| Compound | Symmetry | System | Theory | Remark | top zone-centre optical mode [cm-1] |
|---|---|---|---|---|---|
| PdAgSn$_4$ | P4/mmm, No. 123 | - | PET-OMAD-S (machine-learned potential) | without LO-TO splitting | 151 |
| CsTlIn$_2$ICl$_3$ | Pm, No. 6 | - | DFT-PBEsol | without LO-TO splitting | 148 |
| BaNi2Ga5 | Immm | - | SevenNet-l3i5 (machine-learned potential) | without LO-TO splitting | 286 |
| Pd$_3$Se$_2$ | Cmcm, No. 63 | - | PET-OMat-S (machine-learned potential) | without LO-TO splitting | 184 |
| C$_{12}$H$_{32}$N$_2$S$_9$ | C2, No. 5 | - | rVV10 | without LO-TO splitting | 3267 |
| Ti4IrNiAl6 | #44 | - | MACE-MPA-0 (machine-learned potential) | without LO-TO splitting | 340 |
| C$_{13}$H$_{10}$N$_4$S$_5$ | C2, No. 5 | pressure: 0.5 GPa | r2SCAN+D3(BJ) | without LO-TO splitting | 3410 |
| Sc2Se2Te | R3m | - | optPBE-vdW | without LO-TO splitting | 268 |
| naphthalene (C$_{10}$H$_8$) | - | pressure: 1.5 GPa | r2SCAN+D3(BJ) | without LO-TO splitting | 3211 |
| PtTiGeSi | P4mm, No. 99 | - | PET-OMat-S (machine-learned potential) | without LO-TO splitting | 309 |
| Ru$_2$Co$_2$Cu | I4mm, No. 107 | - | DFT-PBEsol | without LO-TO splitting | 288 |
| BaMg$_2$Si$_2$O$_7$ | C2/c, No. 15 | - | DFT-PBEsol | without LO-TO splitting | 1013 |
| MgPd$_2$Ag | P4/mmm, No. 123 | - | DFT-HSE06 | without LO-TO splitting | 228 |
| Ta$_3$PdSi$_3$ | C2/m, No. 12 | - | MACE-MPA-0 (machine-learned potential) | without LO-TO splitting | 460 |
| Al4PAs3 | Amm2 | - | PET-OMAD-S (machine-learned potential) | without LO-TO splitting | 396 |
| BeMg$_2$SSe$_2$ | Imm2, No. 44 | - | DFT-PBEsol | without LO-TO splitting | 509 |